Computed values

Ca4Pt3(10-11) surface (No. 166), slab thickness = 4.1 Å by r²SCAN+SOC => DOS near E_F (about ±0.2 eV) 0.240 states/eV per atom
Y2Rh2Zn (Immm), (010) surface, 5.8 Å film by DFT-PBEsol (remark: doubtful) => DOS near E_F (about ±0.2 eV) 0.521 states/eV per atom
La3ZnIn2(110) surface (No. 123), slab thickness = 8.0 Å by BLYP => DOS near E_F (about ±0.2 eV) 1.417 states/eV per atom
Ti4GaC2As (P-6m2), (11-20) surface, 7.7 Å film by DFT-r2SCAN => DOS near E_F (about ±0.2 eV) 0.542 states/eV per atom